Simulation summary

amorphous multicomponent oxide with In, Ga and Zn cations in a mole ratio of 3:2:1, O atom (neighbours Ga at 1.86 Å (which has 4 O), In at 2.16 Å (5 O), In at 2.46 Å (6 O); 2.06 Å from the defect) at an O vacancy (charge +2; the missing O was bonded to 2 In and 1 Ga; nearest metals Ga at 2.1 Å, In at 2.4 Å, In at 2.4 Å, In at 3.5 Å and Ga at 3.7 Å) by r2SCAN with a full core hole (remark: such values missed their lab check; a learned potential made the glass) → shift of the onset of the O K-edge absorption (relative to the same atom without the defect) -0.67 eV, shift of the centroid of the O K-edge absorption (relative to the same atom without the defect) -0.17 eV
low-density non-crystalline InGaZnO$_4$ (mass density 5.24 g/cm³), O atom (of a hydroxyl; neighbours Ga at 1.96 Å (which has 4 O), Zn at 2.04 Å (5 O), In at 2.52 Å (6 O); H at 0.984 Å; 0.98 Å from the defect) at interstitial H (charge +1; as a hydroxyl; nearest metals Ga at 2.4 Å, Zn at 2.5 Å, In at 2.9 Å, Zn at 2.9 Å and Zn at 3.0 Å) by r2SCAN with a full core hole (remark: such values missed their lab check; a learned potential made the glass; includes a lasting rearrangement of the glass) → shift of the onset of the O K-edge absorption (relative to the same atom without the defect) 1.73 eV, shift of the centroid of the O K-edge absorption (relative to the same atom without the defect) 0.76 eV
amorphous In-Ga-Zn oxide (In:Ga:Zn = 2:2:1), O atom (of a hydroxyl; neighbours Zn at 2.09 Å (which has 4 O), In at 2.16 Å (6 O), Zn at 2.18 Å (6 O); H at 0.977 Å; 0.98 Å from the defect) at interstitial H (charge +1; as a hydroxyl; nearest metals Zn at 2.4 Å, Zn at 2.6 Å, In at 2.7 Å, In at 2.7 Å and In at 2.8 Å) by LAK with a full core hole on r2SCAN geometries (remark: such values missed their lab check; a learned potential made the glass) → shift of the onset of the O K-edge absorption (relative to the same atom without the defect) 2.25 eV, shift of the centroid of the O K-edge absorption (relative to the same atom without the defect) 0.72 eV
amorphous multicomponent oxide with In, Ga and Zn cations in a mole ratio of 1:2:1, O atom (of a hydroxyl; neighbours Ga at 1.95 Å (which has 5 O), Zn at 1.97 Å (4 O); H at 0.990 Å; 0.99 Å from the defect) at interstitial H (charge +1; as a hydroxyl; nearest metals Zn at 2.2 Å, Zn at 2.6 Å, Ga at 2.7 Å, Ga at 2.8 Å and In at 2.9 Å) by LAK with a full core hole on r2SCAN geometries (remark: such values missed their lab check; a learned potential made the glass) → shift of the onset of the O K-edge absorption (relative to the same atom without the defect) 1.29 eV, shift of the centroid of the O K-edge absorption (relative to the same atom without the defect) 0.94 eV
amorphous multicomponent oxide with In, Ga and Zn cations in a mole ratio of 1:3:6, O atom (neighbours Zn at 1.98 Å (which has 4 O), Zn at 1.99 Å (4 O), Zn at 2.01 Å (4 O), In at 2.18 Å (3 O); 1.54 Å from the defect) at an O vacancy (charge 0; the missing O was bonded to 1 In, 1 Ga and 2 Zn; nearest metals In at 1.6 Å, Ga at 1.9 Å, Zn at 2.1 Å, Zn at 2.1 Å and Zn at 3.5 Å) by r2SCAN with a full core hole (remark: such values missed their lab check; a learned potential made the glass) → shift of the onset of the O K-edge absorption (relative to the same atom without the defect) -0.07 eV, shift of the centroid of the O K-edge absorption (relative to the same atom without the defect) -0.10 eV
amorphous InZnO_x (In/Zn = 1/1), O atom (neighbours In at 2.05 Å (which has 4 O), In at 2.06 Å (5 O), In at 2.15 Å (6 O); 3.3 Å from the defect) at an O vacancy (charge +2; the missing O was bonded to 4 In; nearest metals In at 2.3 Å, In at 2.5 Å, In at 2.7 Å, In at 2.8 Å and Zn at 3.1 Å) by r2SCAN with a full core hole (remark: such values missed their lab check; a learned potential made the glass; includes a lasting rearrangement of the glass) → shift of the onset of the O K-edge absorption (relative to the same atom without the defect) -0.28 eV, shift of the centroid of the O K-edge absorption (relative to the same atom without the defect) 0.27 eV
amorphous multicomponent oxide with In, Ga and Zn cations in a mole ratio of 2:3:1, O atom (of a hydroxyl; neighbours Ga at 1.93 Å (which has 4 O), Ga at 2.17 Å (5 O); H at 0.971 Å; 0.97 Å from the defect) at interstitial H (charge +1; as a hydroxyl; nearest metals Ga at 2.4 Å, Ga at 2.7 Å, Ga at 2.7 Å, Ga at 3.4 Å and In at 3.5 Å) by r2SCAN with a full core hole (remark: such values missed their lab check; a learned potential made the glass) → shift of the onset of the O K-edge absorption (relative to the same atom without the defect) 1.59 eV, shift of the centroid of the O K-edge absorption (relative to the same atom without the defect) 0.69 eV
amorphous In-Ga-Zn oxide (In:Ga:Zn = 3:1:1), O atom (neighbours Zn at 1.91 Å (which has 4 O), In at 2.04 Å (4 O), In at 2.11 Å (5 O); 2.33 Å from the defect) at an O vacancy (charge 0; the missing O was bonded to 2 In and 2 Zn; nearest metals Zn at 1.5 Å, In at 1.9 Å, In at 2.3 Å, Zn at 2.3 Å and Zn at 3.5 Å) by r2SCAN with a full core hole (remark: such values missed their lab check; a learned potential made the glass; it may ionize in a larger cell) → shift of the onset of the O K-edge absorption (relative to the same atom without the defect) -0.27 eV, shift of the centroid of the O K-edge absorption (relative to the same atom without the defect) -0.09 eV
a-In$_2$O$_3$, O atom (of a hydroxyl; neighbours In at 2.19 Å (which has 5 O), In at 2.31 Å (6 O), In at 2.47 Å (5 O); H at 0.974 Å; 0.97 Å from the defect) at interstitial H (charge +1; as a hydroxyl; nearest metals In at 2.6 Å, In at 2.7 Å, In at 3.1 Å, In at 3.3 Å and In at 3.4 Å) by r2SCAN with half a core hole (remark: such values missed their lab check; a learned potential made the glass; includes a lasting rearrangement of the glass) → shift of the onset of the O K-edge absorption (relative to the same atom without the defect) 2.53 eV, shift of the centroid of the O K-edge absorption (relative to the same atom without the defect) 1.51 eV
amorphous In-Ga oxide (In:Ga = 1:2), O atom (neighbours Ga at 1.85 Å (which has 4 O), Ga at 1.93 Å (5 O), Ga at 1.93 Å (5 O); 3.09 Å from the defect) at an O vacancy (charge 0; the missing O was bonded to 3 Ga; nearest metals Ga at 1.6 Å, Ga at 1.7 Å, Ga at 2.3 Å, Ga at 2.9 Å and Ga at 3.1 Å) by r2SCAN with a full core hole (remark: such values missed their lab check; a learned potential made the glass) → shift of the onset of the O K-edge absorption (relative to the same atom without the defect) -0.49 eV, shift of the centroid of the O K-edge absorption (relative to the same atom without the defect) 0.16 eV
amorphous InZnO_x (In/Zn = 2/1), O atom (neighbours In at 2.13 Å (which has 6 O), In at 2.13 Å (4 O), In at 2.17 Å (5 O), In at 2.39 Å (6 O); 2.36 Å from the defect) at an O vacancy (charge 0; the missing O was bonded to 3 In; nearest metals In at 1.6 Å, In at 2.0 Å, In at 2.1 Å, Zn at 3.6 Å and Zn at 3.6 Å) by LAK with a full core hole on r2SCAN geometries (remark: such values missed their lab check; a learned potential made the glass) → shift of the onset of the O K-edge absorption (relative to the same atom without the defect) -0.94 eV, shift of the centroid of the O K-edge absorption (relative to the same atom without the defect) -0.30 eV
amorphous GaZnO_x (Ga/Zn = 1/1), O atom (neighbours Ga at 1.86 Å (which has 4 O), Ga at 1.93 Å (4 O), Ga at 1.97 Å (4 O); 1.86 Å from the defect) at an O vacancy (charge +2; the missing O was bonded to 2 Ga and 1 Zn; nearest metals Ga at 2.0 Å, Ga at 2.4 Å, Zn at 2.7 Å, Ga at 3.5 Å and Ga at 3.7 Å) by r2SCAN with half a core hole (remark: such values missed their lab check; a learned potential made the glass) → shift of the onset of the O K-edge absorption (relative to the same atom without the defect) -0.57 eV, shift of the centroid of the O K-edge absorption (relative to the same atom without the defect) -0.08 eV